Compound, Space group, System, Method, Remark, Calculated band gap [eV], observed
ZnNaSeH, "R-3m, rhombohedral", "+1.5% biaxial strain in the (11-20) plane, other dimensions held", r2SCAN, -, 2.67, -
CdBiP, C2, -, PBEsol, -, 0.00, -
Pt3HgO6, Cmmm, -, HSE06, -, 1.11, -
Mo4W2TaAg, "P4/mmm, tetragonal", -, rSCAN, -, 0.00, -
PtSnHfSe6, "R3, rhombohedral", -, TASK, -, 1.34, -
Ta7Ti, "P4/mmm, tetragonal", -, LDA (VWN), -, 0.00, -
In2Al2P3Sb, Cm, on the lattice of In2Al2As3Sb, r2SCAN+SOC, -, 0.73, -
MnZnCl2, C2/m, on the lattice of MnHgCl2, HSE06, doubtful: it relaxed to a cell whose proportions differ from the given one's by over 8%, 1.79, -
AlGa4P2As3, "R3m, rhombohedral", -, HSE06, -, 1.90, -
ordered Si0.5Ge0.5, "Pmma, orthorhombic", at 2 GPa, WC, -, 0.24, "Si0.5Ge0.5 (alloy, amorphous): optical gap = 1.43 eV (film, hydrogenated a-Si,Ge:H, about 50 at.% Ge, magnetron sputtered, Tauc plot)"
CuW2Ta2, "C2/m, monoclinic", on the lattice of Ta2W2Mo, HSE06, -, 0.00, -
SrOBr, "C2/m, monoclinic", on the lattice of CaOBr, rSCAN, -, 3.65, -
orthorhombic BeSiN2, -, +0.8% biaxial strain in the (001) plane, evGW0@r2SCAN, -, 7.06, -
LiGaSeS, I212121, +1.5% biaxial strain in the (001) plane, GLLB-SC, -, 4.32, -
OsNbLiSi, "F-43m, cubic", -, PBEsol, doubtful: the gap is so narrow that the bands may be crossed or inverted, 0.11, -
Ga4PtCu3, "P4/mmm, tetragonal", -, HISS+SOC, -, 0.00, -
InAl2As2Bi, "P3m1, trigonal", on the lattice of InAl2As2Sb, QSGW, -, 0.89, -
Ga2AlZn9, "P-1, triclinic", -, HSE06, -, 0.00, -
Sr2SnSe3, P-3m1, -, HSE06, -, 1.95, -
Mg3Te2S, "Cc, monoclinic", at 1 GPa, HSE06, -, 3.26, -
MoGaO4F, "P4/nmm, tetragonal", at 4 GPa, GW (G0W0@HSE06), -, 5.95, -
CaInVF6, P312, "-2.25% uniaxial strain along [0001], other dimensions held", HSEsol, -, 3.12, -
WLuO4, "P2/c, monoclinic", +2.4% biaxial strain in the (010) plane, LDA, -, 0.00, -
GeSi2, "P-3m1, trigonal", -, WC, -, 0.44, -
YLaKRbO4, "P2/m, monoclinic", -, SCAN, -, 3.75, -
AlSc2N3, "I4/mmm, tetragonal", "+2% biaxial strain in the (001) plane, other dimensions held", TM, -, 0.38, -
In4P2NSb, "Pmm2, orthorhombic", -, HSE06, -, 0.00, -
RbScTe2, R-3m, -, DD-RSH-CAM+SOC, -, 1.66, -
Ga3In2Sc2N7, "R3m, rhombohedral", -, revPBE0, -, 2.67, -
SnAgCuBaGe, "C2, monoclinic", on the lattice of BaAuAgSnGe, HSEsol, -, 0.00, -
Ti2ZrSi2, "P4/mbm, tetragonal", -, HSE06, -, 0.00, -
Al6CuTi, "Fm-3m, cubic", -, LDA (VWN), -, 0.00, -